Calculated properties

With r2SCAN+rVV10, we obtain for HfRhBi (space group F-43m) a volume of 21.4 Å^3/atom.
Calculations on Fe3Ge (space group Fm-3m) (+1.2% uniaxial strain along [111]) with hybrid DFT (HSE06) (remark: without LO-TO splitting) yield a maximum zone-center phonon frequency (no LO-TO splitting) of 265 cm^-1.
With MACE-MPA-0 (machine-learned potential), we obtain for β-Nb2C a ΔEf of -0.51 eV atom⁻¹. When Nb2C (phase not stated) is measured, the formation enthalpy is -45.4 kcal/mol (298 K).
Calculations on K2TaNbO6 (space group Imm2, No. 44) (-1% biaxial strain in the (010) plane) with DFT (r2SCAN) yield a lowest optical-branch frequency at the BZ center (negative for an imaginary mode) of -152.2 cm^-1 and a directionally averaged long-wavelength refractive index of 2.300. As measured, KTa0.5Nb0.5O3 (alloy) has a refractive index of 2.275 (film, at 488 nm).
Calculations on Ba2SrSnO (space group P4/mmm) with DFT (r2SCAN) yield a lowest optical-branch frequency at the BZ center (negative for an imaginary mode) of 51.29 cm^-1.
With PET-MAD-S 1.6 (machine-learned potential), we obtain for Cs2LiAlH6 (space group P-3m1, No. 164) a ΔEf of -0.35 eV atom⁻¹.
With DFT (r2SCAN), we obtain for Cu2InAlSSe3 (space group P1) a length of lattice vector a of 5.621 Å, a unit-cell parameter b of 5.625 Å, a unit-cell parameter c of 6.856 Å, a mass density of 5.036 g/cm³ and an average nearest-neighbor distance ⟨dNN⟩ of 2.356 Å.
With PBEsol+SOC, we obtain for CoPtCu (space group Imm2, No. 44) a D(E) averaged from about 0.2 eV below to about 0.2 eV above EF of 1.046 states/eV per atom, a largest atomic spin magnetic moment of 1.759 μ_B and a largest absolute orbital contribution to an atom's magnetic moment of 0.065 μ_B.
With rev-vdW-DF2, we obtain for Ag2SnSTe2 (space group P3m1) a ΔEf of -0.18 eV atom⁻¹.
With DFT (r2SCAN), we obtain for HfNb2Mo3 (space group P4/mmm, No. 123) a mass density of 10.52 g/cm³, an average nearest-neighbor distance ⟨dNN⟩ of 2.789 Å, a length of lattice vector a of 3.235 Å, a unit-cell parameter c of 9.837 Å and an average distance from the Hf site to its 8 nearest neighbors of 2.878 Å.
With DFT (r2SCAN), we obtain for HfNiCu (space group I4mm) a D(E) averaged from about 0.2 eV below to about 0.2 eV above EF of 0.361 states/eV per atom and a mean Fermi velocity ⟨vF⟩ of 5.093 10⁵ m/s.
With PET-OMAD-S (machine-learned potential), we obtain for K2Li2SeTe (space group P4mm, No. 99) a volume of 26.4 Å^3/atom.
Calculations on In3Ga3Sb2AsP3 (space group Cm, No. 8) with PET-MAD-S 1.6 (machine-learned potential) yield a Voigt–Reuss–Hill shear modulus of 31.73 GPa, a Hill Young's modulus EH of 80.58 GPa, a largest normal-mode wavenumber at the simulation cell's Brillouin-zone center of 333.8 cm^-1, a ΔE_mix vs. Cm In3Ga3Sb2P4 and Cm In3Ga3Sb2As4 of 0.350 meV/atom, a ν_VRH of 0.270 and a hardness (Vickers, empirical estimate) of 4.791 GPa.
With MACE-MPA-0 (machine-learned potential), we obtain for NbRh4Al5 (space group P4/mmm, No. 123) a lowest optical-branch frequency at the BZ center (negative for an imaginary mode) of 73.73 cm^-1.
With r2SCAN+rVV10, we obtain for Mg2Pb2SeTe3 (space group P-4m2) a harmonic mean of the directional hole effective masses of 0.920 m_e.
Calculations on MgMoSe4 (space group C2/c, No. 15) (-3% biaxial strain in the (010) plane) with rMS-RPBEl yield a D(E) averaged from about 0.4 eV below to about 0.4 eV above EF of 0.402 states/eV per atom.
Calculations on Ir7Cu (space group Fm-3m) with PET-OMat-S (machine-learned potential) yield a bulk modulus B of 299 GPa.
With DFT (r2SCAN), we obtain for TiGaAl2 (space group I4/mmm, No. 139) (on the lattice of ZrGaAl2) a ρph(300 K) in the ab plane of 12.96 μΩ-cm, a 300 K lattice-scattering resistivity along c of 16.14 μΩ-cm, a dimensionless electron–phonon coupling λel-ph of 0.232 and an electron mean free path (EMFP) at 300 K of 11.47 nm.
Calculations on BaAl2Se4 (space group Ama2, No. 40) with r2SCAN+D4 yield a ΔEf of -1.42 eV atom⁻¹.
With SevenNet-0 (machine-learned potential), we obtain for GeO2 (space group C2/m, No. 12) a ΔEf of -1.63 eV atom⁻¹. In the lab, GeO2 (amorphous) shows a formation enthalpy of -540 kJ/mol, or -1.87 eV/atom.
Calculations on LaMgAg (space group I4/mmm, No. 139) with rSCAN yield a D(E) averaged from about 0.2 eV below to about 0.2 eV above EF of 0.903 states/eV per atom.
With hybrid DFT (HSE06), we obtain for full-Heusler NbFe2Al (-2% biaxial strain in the (110) plane) a volume of 12.1 Å^3/atom.
With PET-OMat-S (machine-learned potential), we obtain for Ti5VNiPd (space group Pmm2) (+1.5% biaxial strain in the (100) plane) a lowest optical-branch frequency at the BZ center (negative for an imaginary mode) of 129.8 cm^-1.
With DFT (LDA), we obtain for Zr2NbMoN4 (space group Pmm2, No. 25) (remark: doubtful: it includes the strain energy of another functional's geometry) a ΔEf of -1.80 eV atom⁻¹.
Calculations on LiSn2I5 (space group C2, No. 5) (-1% uniaxial strain along [100]) with DFT (r2SCAN) (remark: without LO-TO splitting) yield a maximum zone-center phonon frequency (no LO-TO splitting) of 217 cm^-1.
Calculations on K3Sc2AlSb3H3 (space group R3) (on the lattice of Rb3Sc2AlSb3H3) with DFT (PBEsol) (remark: without LO-TO splitting) yield a maximum zone-center phonon frequency (no LO-TO splitting) of 1525 cm^-1.
Calculations on Sb3Ga2N4As (space group R3m) (on the lattice of In3Ga2N4As) with DFT (r2SCAN) (remark: doubtful) yield a D(E) averaged from about 0.2 eV below to about 0.2 eV above EF of 0.200 states/eV per atom.
Calculations on Cd6S5Se (space group Pmm2, No. 25) with DFT (r2SCAN) yield a calculated minimum direct band gap of 1.346 eV.
Calculations on Ca2SeF2 (space group I4/mmm) with PET-MAD-S 1.6+D3(BJ) (machine-learned potential) yield a volume of 17.4 Å^3/atom.
With rev-vdW-DF2, we obtain for Nb2CuCS2 (space group P3m1) a D(E) averaged from about 0.2 eV below to about 0.2 eV above EF of 0.278 states/eV per atom.
With rVV10, we obtain for SnIn4Te7 (space group P-3m1, No. 164) (on the lattice of SnSb4Te7) a D(E) averaged from about 0.4 eV below to about 0.4 eV above EF of 0.422 states/eV per atom.
With hybrid DFT (HSE06), we obtain for Cu2HgSiSeS2Te (space group Cm, No. 8) (remark: without LO-TO splitting) a maximum zone-center phonon frequency (no LO-TO splitting) of 481 cm^-1.